1. HfWS2Te2 (space group P3m1): SCAN density of states within about 0.2 eV of the Fermi level 0.233 states/eV per atom
2. C6H8O4 (space group P1), +1.2% biaxial strain in the (010) plane: HSE06+D3 longest distance from O to its first shell of neighbours 1.435 Å
3. Li5NBr2 (space group Immm), -1.5% biaxial strain in the (001) plane: HSE computed smallest direct gap 3.635 eV, energy relative to the unstrained cell 2.045 meV/atom, mean in-plane stress, positive in tension -1.186 GPa
4. TaCu5 (space group C2/m): GGA-PBEsol volume 12.5 Å³ per atom
5. Ti5Pt3 (space group P-4m2): EAM (force field) shear modulus (Hill average) 33.16 GPa, Young's modulus (Hill average) 92.77 GPa, elastic constant C11 258.6 GPa, elastic constant C12 90.71 GPa, elastic constant C13 101.5 GPa, elastic constant C33 273.4 GPa
6. Ga5NAs3Sb (space group R3m): PET-OMat-S (machine-learned potential) volume 22.5 Å³ per atom
7. CrAs2 (space group Pnnm), spins parallel: vdW-DF-cx net moment 0.67 μB per atom
8. MgSc2Fe (space group P4/mmm), -1% biaxial strain in the (001) plane: AM05 density of states within about 0.2 eV of the Fermi level 0.503 states/eV per atom, energy relative to the unstrained cell 1.804 meV/atom, mean in-plane stress, positive in tension -1.124 GPa
9. WMoP2Sb2 (space group Cm): GGA-PBEsol volume 17.5 Å³ per atom
10. Ga4NPAs2 (space group P3m1): vdW-DF-C09 density of states within about 0.2 eV of the Fermi level 0.070 states/eV per atom
11. CoNi (space group R-3m), at 9 GPa: PBEsol+DMFT largest lasting moment of a d shell in the paramagnet 0.832 μB, largest instantaneous moment of a d shell 1.621 μB, mass enhancement of the quasiparticles 2.195
12. Hf2Ti2IrCu (space group P4/mmm), -2.4% biaxial strain in the (001) plane: vdW-DF-C09 density of states within about 0.2 eV of the Fermi level 0.508 states/eV per atom
13. NbCu3Al (space group Cmcm), +0.75% uniaxial strain along [001]: HSE12 computed band gap 0.00 eV
14. NbCo2B4 (space group Immm): HSE volume 8.2 Å³ per atom
15. Cd2WNbN4 (space group P-6m2): LDA density of states within about 0.2 eV of the Fermi level 0.358 states/eV per atom
16. Fe5MnSi2 (space group P-4m2): AM05 energy of formation -0.38 eV per atom
17. Zr4NiPt3Ge4 (space group Pm): MS-B86bl computed band gap 0.00 eV
18. Cr2TaNbC4 (space group R-3m), R-3m order with 40% unlike pairs: r²SCAN density of states within about 0.4 eV of the Fermi level 0.344 states/eV per atom, spin polarisation near the Fermi level 31.03 %, largest spin moment on one atom 2.250 μB
19. WNb2S2Se2Te2 (space group P3m1): rVV10 density of states within about 0.4 eV of the Fermi level 0.637 states/eV per atom
20. Ti3Ag3Au (space group Cmmm): MS-B86bl density of states within about 0.4 eV of the Fermi level 0.520 states/eV per atom, spin polarisation near the Fermi level 9.23 %, largest spin moment on one atom 0.621 μB
21. Nb3SnC (space group Cmcm), +1% biaxial strain in the (100) plane: r²SCAN volume 16.4 Å³ per atom
22. ordered Hg0.4Cd0.6Te (space group R3m), +1% biaxial strain in the (11-20) plane: HSE lattice constant c 57.36 Å, density 6.393 g/cm³, mean distance to the nearest neighbour 2.848 Å, shortest distance from Cd to its first shell of neighbours 2.847 Å, longest distance from Cd to its first shell of neighbours 2.864 Å, strain normal to the (11-20) plane -0.832 %
23. Zn2SnAs3 (space group Cm): rSCAN density of states within about 0.2 eV of the Fermi level 0.399 states/eV per atom
24. TiFe2Al (space group P4/mmm), -2.25% biaxial strain in the (100) plane, other dimensions held: vdW-DF2 lowest optical phonon at the zone centre (negative if imaginary) 192.5 cm⁻¹
25. FeAu4Cu3 (space group Pmmm): PET-OMat-S (machine-learned potential) volume 15.0 Å³ per atom
26. NbCu7 (space group Fm-3m): TM density of states within about 0.2 eV of the Fermi level 0.566 states/eV per atom, spin polarisation near the Fermi level 35.27 %, largest spin moment on one atom 0.892 μB
27. ZnAl2SiN4 (space group I-42m): optPBE-vdW elastic constant C33 280.6 GPa, elastic constant C44 174.5 GPa, Poisson's ratio (Hill average) 0.241, longitudinal speed of sound in a polycrystal 9.446 km/s, transverse speed of sound in a polycrystal 5.514 km/s, elastic Debye temperature 828.0 K
28. InGaAl8As4P6 (space group Pm): HSE computed band gap 2.09 eV
29. Y4Hf3Zr3O18 (space group Cm), at 5 GPa: GGA-PBEsol volume 13.5 Å³ per atom
30. C6H7NS3 (space group P21/m): HSE06+D3 mean distance from the S site to its first shell of neighbours 1.692 Å
31. V5Te4 (space group I4/m), +2.25% shear strain between [001] and [110]: PBEsol+DMFT largest lasting moment of a d shell in the paramagnet 0.514 μB, largest instantaneous moment of a d shell 1.938 μB, mass enhancement of the quasiparticles 1.697
32. C6H5N3OS (space group P21), at 6 GPa: HSE06+D3(BJ) computed smallest direct gap 3.336 eV